Computed values

We ran PBEsol on neutral v_H (site 1 of 2) in rhombohedral H2HfTe (space group R3m) (64-atom cell, from the pure elements) and found that its defect formation energy is 0.38 eV. When neutral v_Cs in hexagonal CsPrS2 (space group P63/mmc) (32-atom cell, from the pure elements) is calculated with MACE-MPA-0 (machine-learned potential), the defect formation energy is 2.18 eV. When neutral Br_i in rhombohedral Br6Cs2HgSn (space group R-3) (30-atom cell, from the pure elements) is calculated with HSE06 (remark: doubtful: it includes the strain energy of another functional's geometry), the defect formation energy is 0.38 eV. We ran SCAN on neutral v_Mg in cubic Hf3MgN4 (space group Pm-3m) (32-atom cell, from the pure elements) (remark: doubtful: it includes the strain energy of another functional's geometry) and found that its defect formation energy is 1.73 eV. We ran PBEsol on neutral Hg_S in orthorhombic CdHgSTe (space group I212121) (32-atom cell, from the pure elements) and found that its defect formation energy is 1.89 eV. When a neutral La interstitial in LaTa3O9 (space group Pnma) (52-atom cell, from the pure elements) is calculated with optB88-vdW (remark: doubtful: it includes the strain energy of another functional's geometry), the defect formation energy is -0.22 eV. We ran LDA on a neutral Mg-on-As antisite in Mg4Rh7As6 (space group Im-3m) (34-atom cell, from the pure elements) (remark: doubtful: it includes the strain energy of another functional's geometry) and found that its defect formation energy is 0.59 eV. We ran r²SCAN+SOC on neutral v_Y (15-fold site) in orthorhombic AgY5Zn2 (space group Fmmm) (32-atom cell, from the pure elements) (remark: doubtful: it includes the strain energy of another functional's geometry) and found that its defect formation energy is 2.27 eV.